Calculated properties

DFT (LDA) gives oP10-CrB4 (001) (4.2 Å film) a vacuum work function of 4.92 eV.
DFT-PBEsol gives GaZn2Y3 (10-10) (space group No. 164) (8.6 Å film) a vacuum work function of 3.41 eV.
HSE12 predicts that Sn4Cu2Ni (010) (space group No. 12) (8.2 Å film) has a vacuum work function of 4.56 eV.
EV93 predicts that Cu8Fe (110) (space group No. 139) (10.7 Å film) (remark: not the ground state) has a vacuum work function of 3.92 eV.
DFT (r2SCAN) predicts that Pd4PtFe5 (101) (space group No. 123) (10.6 Å film) has a vacuum work function of 4.32 eV.
hybrid DFT (HSE06) gives In4PAs3 (11-20) (space group No. 166) (9.9 Å film) a vacuum work function of 4.77 eV.
HSEsol predicts that a (100) film of IrCuZnGa (about 10 Å thick, with Ag for the outermost Cu) has a vacuum work function of 4.53 eV.
DFT-PBEsol predicts that a free-standing 2D crystal of WTa3Se8 has a vacuum work function of 5.34 eV.
hybrid DFT (HSE06) predicts that NiFe5Hf6 (001) (space group No. 71) (13.2 Å film) has a vacuum work function of 4.26 eV.
r2SCAN+SOC predicts that Pt2Mg5Ba (010) (space group No. 71) (8.2 Å film) has a vacuum work function of 3.24 eV.
hybrid DFT (HSE06) gives PtEuGe3 (100) (space group No. 107) (8.9 Å film) a vacuum work function of 4.30 eV.
DFT-PBEsol predicts that Zn2PdMg4 (0001) (space group No. 166) (21.6 Å film) has a vacuum work function of 3.41 eV.
WC predicts that the (010) surface of Hf2O (space group Pnnm) (8.5 Å film) has a vacuum work function of 3.98 eV.
r2SCAN+SOC predicts that the (11-20) surface of Y2Cu6Al (space group P-3m1) (10.7 Å film) has a vacuum work function of 4.21 eV.
HSE12s predicts that Au4TiMg (110) (space group No. 123) (4.8 Å film) has a vacuum work function of 4.51 eV.
hybrid DFT (HSE06) predicts that CoRh (101) (space group No. 141) (13.0 Å film) (remark: doubtful) has a vacuum work function of 4.48 eV.